anatase-phase TiO2 (space group I41/amd) with 3.12% of the Ti atoms replaced by Ta (9.1×10²⁰ cm⁻³), periodic array of neutral dopants, at the undoped r2SCAN lattice by r²SCAN (remark: not checked against measurements) -> spin-orbit correction to the Fermi energy measured from the conduction band minimum of the undoped host with rigid bands at the same electron density 0.000 eV
heavily Si-doped γ-InSe (R3m), [Si] = 1.1×10²¹ cm⁻³ (6.25% of In sites), bulk layered crystal, periodic array of neutral dopants, site beside 3 Se and 1 In (in its layer's upper half, along z), at the undoped r2SCAN+rVV10 lattice, site symmetry 3m by r²SCAN on r²SCAN+rVV10 geometries (remark: not checked against measurements; another form is close in energy, and other methods may prefer it) -> spin-orbit correction to the Fermi energy measured from the conduction band minimum of the undoped host with rigid bands at the same electron density -0.006 eV
AlSb:Si (F-43m, N_Si = 5.4×10²⁰ cm⁻³, 3.12% of Sb sites), periodic array of neutral dopants, at the undoped r2SCAN+rVV10 lattice by r²SCAN (remark: not checked against measurements) -> spin-orbit-induced change in the band-filling energy Ev − EF of the undoped host at equivalent rigid-band hole doping 0.132 eV
AlP:C (F-43m, N_C = 3.8×10²⁰ cm⁻³, 1.56% of P sites), periodic array of neutral dopants, at the undoped r2SCAN lattice by r²SCAN (remark: not checked against measurements) -> spin-orbit-induced change in the band-filling energy Ev − EF of the undoped host at equivalent rigid-band hole doping 0.019 eV
GaAlAs2 (P-4m2) at a substitutional Cd doping level of 1.4×10²¹/cm³ (12.5% of Al positions), ordered alloy, periodic array of neutral dopants, at the undoped r2SCAN lattice by r²SCAN (remark: not checked against measurements) -> spin-orbit-induced change in the band-filling energy Ev − EF of the undoped host at equivalent rigid-band hole doping 0.094 eV
WS2 (2H polytype, P63/mmc) containing 5.7×10²⁰ V atoms per cm³ on 3.12% of its W lattice sites, bulk layered crystal, periodic array of neutral dopants, at the undoped r2SCAN+rVV10 lattice by r²SCAN on r²SCAN+rVV10 geometries (remark: not checked against measurements) -> spin-orbit-induced change in the band-filling energy Ev − EF of the undoped host at equivalent rigid-band hole doping -0.001 eV
CdTe:Cl (F-43m, N_Cl = 2.3×10²⁰ cm⁻³, 1.56% of Te sites), periodic array of neutral dopants, at the undoped r2SCAN+rVV10 lattice by r²SCAN (remark: not checked against measurements) -> spin-orbit correction to the Fermi energy measured from the conduction band minimum of the undoped host with rigid bands at the same electron density 0.012 eV
α-Ga2O3 (R-3c) with Zr at 6.25% of the Ga positions and a dopant density of 2.6 × 10²¹ /cm³, periodic array of neutral dopants, at the undoped r2SCAN lattice by r²SCAN (remark: not checked against measurements) -> spin-orbit correction to the Fermi energy measured from the conduction band minimum of the undoped host with rigid bands at the same electron density 0.000 eV